DFT results

Task: estimate the HSE06 hybrid DFT result for Zn2V3O8 (C2/m, #12).
Answer: calculated largest energy gap near the Fermi level 1.764 eV, calculated HOMO-LUMO energy gap ΔEHL 1.764 eV and maximum local spin moment 0.858 μB

Task: estimate the r2SCANh result for the Se_I defect in Li3BrI2 (Imm2, #44) (substituted fraction x = 1/18).
Answer: calculated largest energy gap near the Fermi level 3.563 eV, calculated HOMO-LUMO energy gap ΔEHL 1.702 eV, total magnetic moment per cell 1 μB and maximum local spin moment 0.495 μB